Calculated properties

Compound; Space group; Case; Functional; Remark; Surface energy [J/m2]
stannite-type CZGeS (1 1 0) surface; -; -; r2SCAN; may be polar; 0.62
molybdenum dinitride (MoN2); P63/mmc; (10-13) facet; r2SCAN+rVV10; -; 3.00
InZn2AgTe4 (1 0 1) surface; I-42m; -; r2SCAN+rVV10; -; 0.48
Ti33N40 (0 0 1) surface; P4/m; -; r2SCAN; -; 1.29
BaSrI4; P212121; (301) surface; r2SCAN+rVV10; perhaps lowered by a distortion; 0.31
Nb6Sc5N12 (0001) surface; R-3m; -; r2SCAN; -; 1.13
Cd3Ba2O5 (3 1 1) surface; C2/m; -; r2SCAN; may be polar; 0.83
N3H12RbSn4Cl12 (0 1 0) surface; P1; -; r2SCAN; -; 0.10
AuCs2H2 (1 1 1) surface; I4/mmm; -; r2SCAN+rVV10; -; 0.24
TiSnO3; R-3; (0001) surface; r2SCAN; -; 0.03
Au13AgCu8Pd2 (0 0 1) surface; Cmm2; -; r2SCAN; -; 0.89
NiTa (01-18) surface; R-3m; -; r2SCAN; -; 2.84
Sr3Cl2F4 (1 0 2) surface; P4/nmm; -; r2SCAN+rVV10; -; 0.64
Si3O3N2; Cc; (010) surface; r2SCAN; -; 2.21
MoNbO4 (1 0 1) surface; Pbcn; -; r2SCAN; -; 1.22
CaSi2S5 (1 1 0) surface; C2/m; -; r2SCAN; -; 0.12